Computed values

Compound & Space group & System & Method & Remark & Result & experiment \\
\hline
reaction Si(OH)3-OSn(OH)3 + H3PO4 (aqueous Si–O cleavage, Sn silicate cluster model) & - & associative pathway, 3 additional explicit waters, etchant concentration 1 mol/L & LC-ωPBE-D3(BJ)/SMD//B3LYP-D4 & this method missed its lab check; the metal has fewer neighbors than in many solids, so may react far more easily than its film; the metal may hold too few waters; forms with a further bridge, which can be much lower, were left out & log10 of the per-bond transition state theory rate in s⁻¹ at 25 °C in 1 M etchant 3.8 & - \\
ZnO (P63mc) with Ti on 6.25% of the Zn sites (2.6×10²¹ cm⁻³) & - & periodic array of neutral dopants, at the undoped r2SCAN lattice, site symmetry m, no spin-orbit coupling & LAK on r²SCAN geometries & not checked against measurements; another form is close in energy, and other methods may prefer it; one dopant per cell can't show mixed charge states & number of free electrons per dopant atom 1 & - \\
chlorine-doped ZnSe (F-43m) with a dopant concentration of 6.9×10²⁰ atoms/cm³ (3.12% of the selenium replaced) & - & periodic charge-neutral doping, pristine r2SCAN lattice constants, SOC not included & DFT-r2SCAN & the same calculation in HSE06 missed its lab check; the sampled k-points may miss some valleys & Fermi energy referenced to the VBM 2.952 eV; increase in the optical absorption threshold energy 1.224 eV; m*_e,opt 0.401 m0; unscreened plasma energy ħω_p 1.54 eV & - \\
hexagonal BN & - & Mg_B-B_N pair, at the measured lattice, charge +2, spin 1/2, about Cs symmetry, nucleus: B with 3 N at 1.44 to 1.47 Å, 2.66 Å from the atom with the most spin, mean of 2 alike & r²SCAN on HSE06 geometries & - & ¹¹B quadrupolar coupling constant C_Q 3.76 MHz; spin density integrated over the atom's Voronoi cell 0.004 electrons & - \\
Si2N2O (amorphous) & - & one N2 molecule, at one cell's bottleneck, in a ring of 7 Si, 5 N and 2 O atoms, centred 1.54 Å from the nearest atom of the undisturbed glass, closest contact N to O 2.27 Å & r²SCAN+rVV10 & a learned potential made the glass; for the intact gas, which may also react with the glass & diffusion jump length λ 4.5 Å; maximum net host-atom displacement Δr_max for the jump 0.3 Å; energy barrier for that single jump from its higher-energy side at coarser settings 1.75 eV; single-jump E_a from the more stable side (coarser settings) 3.75 eV & - \\
amorphous Ru65W35 (a-Ru65W35) & - & prepared by the melt-quenching technique & DFT-PBEsol & a learned potential made the glass & ρ 14.9 g/cm3 & - \\
AlN(10-10) with 1 ML OH atop surface Al and 1 ML H atop surface N (one per site) & - & gain peak (mostly the antisymmetric deformation of CH3 bonded to Si) in the infrared difference spectrum (after less before, reacting groups only, field normal to the surface, 20 cm-1 line width) of the step O-H* + SiMe3(NMe2) → O-SiMe3* + HNMe2, 0.9 nm² supercell & r²SCAN+rVV10 & the product may have lower forms & wave number (harmonic) 1466 cm⁻¹ & - \\
reaction Rh(CH2CHCH2)(CO)2* → Rh(CH2CHCH2)(CO)* + CO* on Si-terminated MnP-type RhSi(011) (axes b < a < c) precovered with 3.8 CH2CHCH2 per nm² & - & 1.58 nm² surface supercell & optB88-vdW//rev-vdW-DF2 & the same calculation in rev-vdW-DF2 missed its lab check on clean surfaces' barriers; the layer has a lower arrangement that the search missed; the layer rearranges into a higher form than its reference, and a lower one may exist; any barrier to entering the layer is left out & E_TS relative to the gas-phase reactant -1.28 eV & - \\
monoclinic ZrO2 & P21/c & N on O's site next to Ti on Zr's site, in its lowest form at each charge & DFT-HSE06 & not checked against measurements & formation energy relative to the unstrained crystal at -1.5% hydrostatic volume strain, charge -1, Fermi energy at the valence band edge -59 meV; formation energy relative to the unstrained crystal at +1.5% hydrostatic volume strain, charge -1, Fermi energy at the valence band edge 76 meV; E_form(ε_biax = -2%) − E_form(ε_biax = 0), (001) plane, q = -1, E_F = E_V -95 meV; E_form(ε_biax = +2%) − E_form(ε_biax = 0), (001) plane, q = -1, E_F = E_V 122 meV; formation energy relative to the unstrained crystal at -1% strain under [100] uniaxial stress, charge -1, Fermi energy at the valence band edge 13 meV; formation energy relative to the unstrained crystal at +1% strain under [100] uniaxial stress, charge -1, Fermi energy at the valence band edge -8 meV & - \\
unsupported 6-cation-layer Hf0.5Zr0.5O2 (101) slab cleaved from the tetragonal P42/nmc phase & - & indexed on the 3.6 × 3.6 × 5.2 Å cell, Hf and Zr in alternate planes, clean, 2 Sm-for-Hf substitution and 1 O vacancy per surface cell of 45 Å², dopants in the middle layers & PBEsol on r²SCAN+rVV10 geometries & not checked against measurements; the doped film is only metastable; includes a rearrangement of a face & Sm dopant solution energy vs. bixbyite Sm2O3 taken in and monoclinic HfO2 expelled -0.235 eV per Sm; absolute difference in vacuum-level step between the doped and undoped films 0.45 eV & - \\
GeSe2 (amorphous) & - & one N2 molecule, diffusion bottleneck in a single cell, its center 2.4 Å from the closest atom of the guest-free glass, closest contact d(N–Se) = 2.90 Å & r²SCAN+rVV10 & not checked against measurements; a learned potential made the glass; the top is approximate, as no saddle converged & permeation barrier (highest point on the lowest-barrier path through the glass, relative to the free gas) 0.89 eV; ΔZPE (permeation barrier) 0.04 eV & - \\
surface reaction SiH3Cl* → SiH3* + Cl* over IrSi(011), Si-terminated, axes b < a < c, with a preadsorbed Si density of 7.6 per nm² & - & 1.57 nm² surface supercell & harmonic transition-state theory on r²SCAN+rVV10//rev-vdW-DF2 & the same calculation in rev-vdW-DF2 missed its lab check on clean surfaces' barriers & log10 of the forward rate constant in s⁻¹ at 200 °C 5.9; log10 of the forward rate constant in s⁻¹ at 300 °C 6.9; log10 of the forward rate constant in s⁻¹ at 400 °C 7.7; common logarithm of the reaction probability per molecule striking the surface from the gas at 300 °C -4.8 & - \\
diamond(100)-(2×1), with one F on each dimer atom & - & etch step (*C)2(*CF)CF + F(g) → (*C)(*CF)CF2 + *C• (F• breaking the C-C back bond), 1.01 nm² cell & r²SCAN+rVV10 & - & interatomic C-F distance in the activated complex (bond made by the reaction) 1.76 Å; C-C interatomic distance at the saddle point, a bond the reaction breaks 1.84 Å; lower-bound estimate of the imaginary harmonic frequency at the transition state 294 cm⁻¹ & - \\
a-HfO2 (6.7 OH/nm²) & - & N atom (in C4H13HfN2O; bonded to 2 C and Hf, and to Hf of the surface) of the adsorbed product of the step O-Hf(NMe2)3* + H2O → O-Hf(NMe2)2(OH)* + HNMe2 (earlier: Hf(NMe2)4 binds at O-H and loses NMe2 as HNMe2), adsorbed at a surface density of 0.84 × 10¹⁴ per cm² & PBEsol ΔSCF on r²SCAN+rVV10 geometries & its lab check passed, but had no case like this; one small patch, and a learned potential made the glass; the product may have lower forms & N 1s binding energy (referenced to the vacuum level of the adsorbate-free surface, calibrated to one measured line) 402.66 eV & - \\
gallium zinc oxide (amorphous, 5 Ga per 1 Zn) & - & Zn atom (bonded to 4 O; 3.80 Å from the defect) at an O vacancy holding one H (charge -1; as H on metal; the missing O was bonded to 3 Ga; nearest metals Ga at 1.8 Å, Ga at 1.8 Å, Ga at 2.5 Å, Ga at 3.4 Å and Ga at 3.7 Å) & DFT-r2SCAN & not checked against measurements; a learned potential made the glass; metals trap two of the electrons; without the cell's charged background, about 0.2 eV higher per unit of positive charge; with the core hole its sign may differ & Zn 1s XPS binding energy shift (initial-state approximation) referenced to the mean of all Zn sites in the defect-free film 0.19 eV; initial-state Zn 1s core-level binding energy shift relative to the same atom in the defect-free structure -0.19 eV & - \\
a-InGaZnO (In:Ga:Zn = 1:4:1) & - & In atom (bonded to 4 O at 2.05 to 2.11 Å), quenched, defect-free, sample ID 8 & LAK on r²SCAN geometries & such values missed their lab check, which had only other elements; a learned potential made the glass & QCC C_Q for In-115 219 MHz & - \\
a-Si:H with 10 at.% H (H12Si108 model) & - & reaction Si-H + H2S → Si-SH + H2 of one molecule with one Si-H bond, one bond, 1.49 Å, low-TS site, attacked Si: 1 H, 3 Si, leaving H: 1 Si & r²SCAN+rVV10 & this method missed its lab check on reaction energies; a learned potential made the glass; some cells of the glass have a lower form & ΔE_r (free gas + empty glass → reacted glass + free gaseous byproduct, < 0 if favorable) -0.42 eV & - \\
indium gallium oxide (amorphous, 2 In per 1 Ga) & - & 24 Ga atoms, quenched, defect-free, sample ID 7 & r²SCAN with semicore states & such values missed their lab check; a learned potential made the glass & avg. ⁷¹Ga QCC magnitude (C_Q, all sites) 21.1 MHz; mean absolute ⁷¹Ga C_Q of the 14 GaO4 sites 23.1 MHz; mean absolute ⁷¹Ga C_Q of the 10 GaO5 sites 18.4 MHz & - \\
regular indium–oxygen bond near the interface of Al2O3 on cation-terminated In0.5Ga0.5As(001) & - & 0.5 Å into the amorphous Al2O3 from interface 1, the upper cation-terminated (001) face of In0.5Ga0.5As against Al2O3, total charge 0, reaction: among the atoms of In-O + H2, a step that breaks As-In, As-In, Ga-O, In-O and H-H and forms In-O, In-O, Ga-H and O-H & DFT-r2SCAN & one path at one site in one model; not checked against measurements & initial-state energy relative to the isolated neutral site and gas-phase H2 0.51 eV & - \\
gallium zinc oxide (amorphous, 2 Ga per 1 Zn) & - & Zn atom (neighbours O at 1.91, 1.96, 1.98 and 2.14 Å; nearest metal Ga at 3.17 Å; 2.46 Å from the defect) at interstitial H (charge +1; as a hydroxyl; nearest metals Ga at 2.4 Å, Zn at 2.5 Å, Zn at 2.6 Å, Ga at 2.8 Å and Ga at 3.1 Å) & LAK ΔSCF on r²SCAN geometries & not checked against measurements; a learned potential made the glass; without the cell's charged background, about 0.2 eV higher per unit of positive charge & core-electron binding energy shift ΔCEBE of Zn 2p from the Zn mean in the defect-free film 0.63 eV & - \\
H at an interstitial site in amorphous In-Sn-Zn oxide (In:Sn:Zn = 1:1:1 at. ratio) & - & independent structural model 5 with 150 atoms & r²SCAN + transition-state theory & a learned potential made the glass; the activation energy is too high, to judge by measurements on In-Ga-Zn oxides & E_a of defect diffusion in charge state +1, 100–400 °C 1.29 eV; log10 of the Arrhenius prefactor of the diffusivity in cm²/s for charge +1 between 100 and 400 °C -1.3 & - \\
Ta4N5 & No. 87 & interstitial Be diffusion & DFT-r2SCAN & not checked against measurements; a lower path may be missing & migration energy along [001] 4.58 eV; E_m (3D), upper bound 4.65 eV; solution energy at the highest saddle point, relative to bulk Be 5.41 eV & - \\
near-interface N_O in an a-HfO2/a-InGaZn4O7 stack & - & 0.7 Å into the amorphous HfO2 from interface 2, at a site bonded to 3 Hf, Fermi level at the VBM of amorphous InGaZn4O7, against N2 molecules and O2 molecules & DFT-HSE06 & one site in one model; includes a wider rearrangement of the stack; not converged with the cell's size; its depth differs with its charge; not checked against measurements & defect formation energy in charge state +5 -6.06 eV; defect formation energy in charge state +3 -1.33 eV & - \\
NH3* → NH2* + H* step on the (0001) facet of Ru precovered with 1.3 hfac per nm² & - & 1.59 nm² cell, hfac: hexafluoroacetylacetonate & RPBE//rev-vdW-DF2 & the clean surface's cell may differ in width & coverage-induced shift of the transition-state energy from its clean-surface value, both relative to the gas phase -0.08 eV & - \\
Co(2-1-10) surface & No. 194 & non-reconstructed, misoriented from (10-10), terraces capped by a narrowly spaced plane pair, energetically preferred edge termination at the PBEsol level, its lowest-coordination site being Co with 7 nearest neighbors & r²SCAN+rVV10 on rescaled PBEsol geometries & not checked against measurements & work function Φ 4.58 eV & Co (hcp, P63/mmc): work function = 5 eV \\
substitutional In on the Ti site in amorphous Ti42C17N41 & - & averaged over sites & PBEsol on r²SCAN geometries & not checked against measurements; a learned potential made the glass; some hops differ from the host atom's; sites were chosen for an easy hop of the host's atom & dopant–vacancy pair binding energy, adjacent Ti vacancy, positive if attractive 0.37 eV & - \\
ferroelectric LiTaO3 & - & Sr_Li & DD-RSH-CAM & this charge state isn't settled & d_min(Sr–O), q = +1 2.29 Å; strontium displacement from the lattice site in the +1 charge state 0.46 Å; d_min(Sr–O), q = 0 2.26 Å; strontium displacement from the lattice site in the 0 charge state 0.45 Å & - \\
hafnon (HfSiO4) & - & H_i-Y_Hf pair, charge state +1, total spin 1/2, approximate point group C1 & DD-PBE0 on HSE06 geometries & - & net unpaired spin on all hydrogen atoms combined 0.00 electrons; net unpaired spin on all hafnium atoms combined -0.02 electrons; net unpaired spin on all oxygen atoms combined 1.03 electrons; net unpaired spin on all silicon atoms combined -0.01 electrons; net unpaired spin on all yttrium atoms combined 0.00 electrons & - \\
a-InGaZnO (In:Ga:Zn = 2:3:1) & - & 12 Zn atoms, quenched, defect-free, sample ID 4 & DFT-r2SCAN & not checked against measurements; a learned potential made the glass & initial-state Zn 1s core-level shift (CLS) from the mean binding energy of all Zn sites, averaged over the 9 with 4 O nearest neighbours -0.03 eV; initial-state Zn 1s core-level shift (CLS) from the mean binding energy of all Zn sites, averaged over the 3 with 5 O nearest neighbours 0.10 eV & - \\
bixbyite In2O3 & - & Pb_In, indium site of C2 point symmetry, defect with charge +1 e & DFT-r2SCAN & - & minimum principal value of the onsite force-constant tensor Φ_ii of the lead atom 17.4 eV/Å²; on-site IFC of Pb (intermediate axis) 21.7 eV/Å²; on-site force constant of Pb along the stiffest direction 25.1 eV/Å² & - \\
gaseous Ni(CO)3(py) & - & name: tricarbonyl(pyridine)nickel & binary-encounter-Bethe (BEB) theory on G0W0 levels//ωB97X-D3(BJ) & not checked against measurements & total electron ionization cross section at 8 eV 0.149 Å²; total electron ionization cross section at 10 eV 0.776 Å²; total electron ionization cross section at 12 eV 1.70 Å²; total electron ionization cross section at 15 eV 3.45 Å²; total electron ionization cross section at 20 eV 8.26 Å²; total electron ionization cross section at 30 eV 16.2 Å² & - \\
H-covered 3C-SiC(001)-2×1 & - & neutral Ge atom on Si's site, 1.52 nm² cell & r²SCAN+rVV10 & - & ⟨d(Ge–host)⟩ for the bonds of Ge in the top atomic layer 2.47 Å; mean Ge–host bond distance at a third-layer site between the dimer rows 1.96 Å; average length of the Ge–host bonds in the third atomic layer, directly beneath a dimer row 2.45 Å; mean Ge–host bond length at a layer-9 site 1.95 Å & - \\